Computed values

## monoclinic Ge1 N8 Si5 (space group Pm), substitutional carbon on the nitrogen site (C$_{\mathrm{N}}$) (site 2 of 8), 1 out of 16
DFT-PBE results
total spin magnetic moment of the cell: 1 μ_B
largest single-site spin moment (m$_{max}$): 0.231 μ_B